We ran r2SCAN ΔSCF on r2SCAN+rVV10 geometries on a surface Ga atom (bonded to 3 N, and to O of the adsorbate; level with the adsorbate-free surface's top heavy atom) beside intact adsorbed HCOOH on bare GaN(10-10) (coverage 1.01 per nm²) (remark: its lab check passed, but had no case like this; at best metastable, as a reacted form is lower) and found that its Ga 2p3/2 core-level shift with respect to the substrate line is 0.38 eV, its Ga 2p3/2 CLS in the initial-state approximation, relative to the substrate peak is 0.03 eV and its final-state contribution to the Ga 2p3/2 core-level shift relative to the substrate peak is 0.35 eV.